Simulation summary

monoclinic zirconium oxide, substitutional technetium impurity at the zirconium site, charge +3 by DFT (r2SCAN) => Bader charge of O (mean over 2 atoms 1.8 Å from the defect's centre) -0.95 e, Bader charge of O (mean over 2 atoms 1.9 Å from the defect's centre) -1.08 e, Bader charge of O (one atom 2.0 Å from the defect's centre) -1.13 e, Bader charge of O (one atom 2.2 Å from the defect's centre) -1.23 e, Bader charge of O (one atom 2.3 Å from the defect's centre) -1.27 e, Bader charge of Zr (one atom 3.4 Å from the defect's centre) 2.67 e
AlN(0001), with three F for every four top Al atoms, surface Al atom (bonded to F and 3 N; 1.7 Å below the adsorbate-free surface's top heavy atom) beside intact adsorbed HBr, coverage 1.00 per nm² by r2SCAN ΔSCF on r2SCAN+rVV10 geometries (remark: its lab check passed, but had no case like this; the slab has an unscreened polarization field; at best metastable, as a reacted form is lower; a bond of the surface opens) => final-state (screening) part of the Al 2p3/2 shift (relative to the substrate's own line) 0.41 eV
amorphous phase of In-Ga-Zn-O with 3:2:1 cation stoichiometry, O atom (bonded to 1 In and 2 Ga; 3.83 Å from the defect) (the higher in shift of 2 such) at an O vacancy holding one H (charge +1; as H on metal; the missing O was bonded to 1 In, 1 Ga and 1 Zn; nearest metals Ga at 1.8 Å, In at 2.1 Å, Zn at 2.3 Å, Ga at 3.1 Å and In at 3.7 Å) by DFT (r2SCAN) (remark: not checked against measurements; a learned potential made the glass; without the cell's charged background, about 0.2 eV higher per unit of positive charge; with the core hole its sign may differ) => initial-state O 1s binding-energy shift (relative to its element's mean in the defect-free film) 0.18 eV, initial-state O 1s binding-energy shift (relative to the same atom without the defect) -0.01 eV
initially clean Cu(110) surface with S at a coverage of 8.4 × 10¹⁴ cm⁻², recoil ejection of S from the surface, kick along the outward normal to the S atom, which has 4 S-Cu bonds to the surface and is outermost, 0.72 nm² cell at 0 K by r2SCAN molecular dynamics (remark: this method missed its lab check on differences between elements' cohesive energies; from the kinematics of one elastic head-on hit from behind, so not a sputtering threshold) => minimum He ion energy to give the threshold recoil 15.5 eV, minimum Ne ion energy to give the threshold recoil 6.46 eV, minimum Ar ion energy to give the threshold recoil 6.20 eV, minimum Kr ion energy to give the threshold recoil 7.65 eV, minimum Xe ion energy to give the threshold recoil 9.71 eV, minimum electron energy to give the threshold recoil 82.8 keV
H-elimination step cyclo[C(CH2CH3)CH2CH2CH2CH]* → cyclo[C(CH2CH3)CH2CH2CHCH]* + H* on a RuAl(110) slab with Al/Ru termination by harmonic transition-state theory on rev-vdW-DF2 (remark: this method missed its lab check on barriers) => log10 of the forward rate constant in s⁻¹ (200 °C) 10.7, log10 of the forward rate constant in s⁻¹ (300 °C) 11.1, log10 of the forward rate constant in s⁻¹ (400 °C) 11.4, log10 of the backward rate constant in s⁻¹ (300 °C, per site at unit coverages) 6.4, log10 of the reaction probability per collision from the gas (300 °C) 0.0
the reaction H2* + Cl* → HCl* + H* on Al/Cu-terminated η2-CuAl(001) (axes b < c < a) by rev-vdW-DF2 (remark: this method missed its lab check) => activation barrier from the separately adsorbed reactants 1.79 eV
V_N + S near the Al2O3/GaN(0001) interface, 1.5 Å into the GaN from interface 1, the Ga face, (0001), of GaN against Al2O3 by TASK (remark: one site in one model; one charge is only metastable; its depth differs with its charge; the same calculation in HSE06 missed its lab check) => transition level above valence band of GaN (+1/-1) 3.81 eV
F-terminated m-HfO2(-111) (18.3 F nm⁻²), reaction Hf(en)* + 4 F* → Hf vacancy + HfF4(en)(g) (en = ethylenediamine) at a top Hf atom (originally bonded to 6 F; already out on the surface, 6.3 Å from its lattice site), in a rebuilt form of the surface, 1.31 nm² cell by ωB97M-V//r2SCAN+rVV10 (remark: not checked against measurements; includes a rearrangement of the surface; the surface has many rebuilt forms, and lower ones may exist; the surface is metastable, as it has a lower form) => desorption energy of the etch product 3.67 eV
GaN(0001) with three Cl for every four top Ga atoms, reaction Ga* + Cl* + NH3(g) → Ga(NH2)* + HCl(g) at a top Ga atom (originally bonded to 3 N and 2 Cl), 1.05 nm² cell by r2SCAN+rVV10 (remark: not checked against measurements; the polar slab has an unscreened field) => reaction energy of the ligand's uptake 0.15 eV
Au adatom on a freestanding MoSi2N4 monolayer by dielectric-dependent range-separated hybrid r2SCAN => most stable charge with Fermi level in mid gap 0.00 e, highest stable charge 1 e, lowest stable charge -1 e
bare θ-TaN(0001), ending in Ta, ordered monolayer of the carboxylic acid C19H38O2 (R-COOH → RCOO* + ½ H2, R = octadecyl), 3.84 molecules per nm², 2 per cell by BEEF-vdW on rev-vdW-DF2 geometries (remark: not checked against measurements; the uncoated surface has a lower, rebuilt form; a carboxylate has bent over, and binds through its carbon too; a packing with broken molecules is lower, so the layer may not last) => reaction energy per molecule (from the uncoated surface and the gas, negative if favourable) -3.85 eV
O-site F dopant in amorphous InGaZnO (In/Ga/Zn = 2/3/1), at an O site originally bonded to Ga at 1.88 Å, Ga at 2.02 Å, Zn at 2.12 Å, In at 2.22 Å by hybrid DFT (HSE06) (remark: a learned potential made the glass; not checked against measurements; one site in one model; one of its charges may have a lower form; includes a lasting rearrangement of the glass) => transition level below conduction band (+1/-1) -1.04 eV
NiCl2(s) (R-3m), etch reaction NiCl2(s) + 2 Hacnac(g) → Ni(acnac)2(g) + 2 HCl(g) (acnac = 4-iminopent-2-en-2-olate) by ωB97M-V//r2SCAN+rVV10 (remark: only r2SCAN+rVV10 has a lab check's verdict) => overall reaction energy per atom removed 1.87 eV
ordered Hf0.5Zr0.5O2 (Pc, no. 7), substitutional magnesium impurity at the hafnium site paired with interstitial hydrogen, net spin 1 μB at charge 0 and 0 μB at charge -1, in a metastable form at charge 0 by DFT (r2SCAN) (remark: one charge is never the lowest (negative U); from an extrapolated curve; such values missed their lab check) => relaxation energy (charge 0, from the geometry of charge -1) 0.99 eV, Huang Rhys factor (charge 0, from the geometry of charge -1) 34
β-Si3N4(0001) with 6.0 NH2 and 6.0 NH per nm², Cl atom (in a molecule with no bond to the surface; bonded to Hf; one of 2 alike) of intact adsorbed HfCp2Cl2, coverage 0.67 per nm² by PBEsol ΔSCF on r2SCAN+rVV10 geometries (remark: its lab check passed, but had no case like this) => core-level Cl 2p3/2 binding energy (from the vacuum level of the adsorbate-free surface, calibrated to one measured line) 203.18 eV
additional N atom in a-Ta4N, in one cell, at the highest saddle of the easiest endless path, with nearby atoms Ta 2.02, Ta 2.12, Ta 2.15, Ta 2.33, Ta 2.33 Å away, without zero-point energy by RPBE on rescaled r2SCAN geometries (remark: not checked against measurements; exchange with the host's own atoms wasn't searched, and may be easier; for H in metallic glasses such barriers are mostly above the measured ones; a learned potential made the glass) => activation energy of permeation (per atom, from N2 gas) -0.24 eV, activation energy of diffusion 2.04 eV
gas-phase dissociation Mo(CO)5(SMe2) → Mo(CO)4(SMe2) + CO by PBE0-D3(BJ)//ωB97X-D3(BJ) (remark: not checked against measurements) => bond dissociation energy at 0 K 1.64 eV
InP (indium(III) phosphide), phosphorus antisite on the indium site paired with a phosphorus antisite on the indium site, charge +1, spin 1/2, about C1 symmetry, nucleus: P with 3 In at 2.55 to 2.56 Å and 1 P at 2.63 Å, with the most spin by hybrid DFT (HSE06) (remark: this charge is never the stable one; the isotropic part lacks core polarization) => principal ³¹P hyperfine value (smallest in size) 845 MHz, principal ³¹P hyperfine value (middle in size) 849 MHz, principal ³¹P hyperfine value (largest in size) 1122 MHz
hexagonal Co (cobalt metal) (P6_3/mmc, no. 194), step running along [-12-10] that results from misorientation towards (0001) on the (10-11) surface, unreconstructed, terrace ending in a close pair of planes, one layer high, from the vicinal (20-23) surface with terraces 10.0 Å wide, lowest-energy edge termination in PBEsol, whose least coordinated atom is Co with 7 neighbours, mean over the Co atoms with 8 neighbours within 2.92 Å by DFT-PBEsol => outward displacement from the bulk site (normal to the vicinal surface) -0.04 Å, mean change in its bond lengths from the bulk -0.9 %, centre of its occupied d states (relative to the Fermi level) -2.04 eV, atomic magnetic moment 1.79 μB
amorphous In-Zn oxide (In:Zn = 5:1), O atom (bonded to 3 In and 1 Zn; 3.16 Å from the defect) at an O vacancy holding two H (charge 0; as two H on metals; the missing O was bonded to 2 In and 1 Zn; nearest metals Zn at 2.0 Å, In at 2.2 Å, In at 2.5 Å, Zn at 2.7 Å and In at 3.5 Å) by DFT (r2SCAN) (remark: such values missed their lab check; a learned potential made the glass; includes a lasting rearrangement of the glass) => quadrupole coupling C_Q of ¹⁷O 3.41 MHz, field-gradient asymmetry η 0.20
tetragonal (P4mm) PbZr0.5Ti0.5O3(001) sandwiched between LaO-terminated LaNiO3(001) electrodes under short-circuit conditions, 17 cation planes thick, ending in (Zr,Ti)O2, ordered alloy, cubic perovskite LaNiO3 strained to fit the film, abrupt single-domain model by r2SCAN+rVV10 (remark: not checked against measurements) => lower principal strain of the electrode to fit the film (positive if tensile) 5.1 %, higher principal strain of the electrode to fit the film (positive if tensile) 5.1 %
thermal AB-cycle ALD of CoSi2 (A = Co2(CO)8, B = SiH3Cl) on Si-terminated CoSi2(111), doses: 10 Pa for 2 s then 100 Pa for 10 s, with 5 s purges by a mean-field microkinetic model on rev-vdW-DF2 (worse than guessing on published processes) (remark: this model missed its lab check; growth from the precursor alone may be false; the model has no sink for the precursor's carbon, so any that stays limits growth; some by-products' volatility is assumed; no growth of CoSi2; that may be false, as this functional puts deposition too far uphill) => net Co growth per cycle (200 °C) 0.0079 atoms/nm², net Si growth per cycle (200 °C) 0.016 atoms/nm²
H-terminated Ge(111) (one H per surface Ge atom), etch step (*Ge)SiH2Cl + HF(g) + H2O(g) → *GeH + H2O(g) + SiH2ClF(g) (HF breaking the last Si-Ge back bond, with H2O as the proton's relay), 1.25 nm² cell by transition-state theory on HSE06-D3(BJ)//r2SCAN+rVV10 (remark: r2SCAN+rVV10 missed its lab check on barriers) => log10 of the rate constant of crossing the barrier in s⁻¹ (from the adsorbed state, 25 °C) -7.6, log10 of the rate constant of crossing the barrier in s⁻¹ (from the adsorbed state, 250 °C) -0.4, log10 of the rate constant of crossing the barrier in s⁻¹ (from the adsorbed state, 600 °C) 3.3
LaCl3(10-10) slab, reaction La* + 3 Cl* + 2 NMe3(g) → La vacancy + LaCl3(NMe3)2(g) at a top La atom (originally bonded to 8 Cl), 1.96 nm² cell by rev-vdW-DF2//r2SCAN+rVV10 (remark: not checked against measurements) => overall reaction energy per atom removed 1.99 eV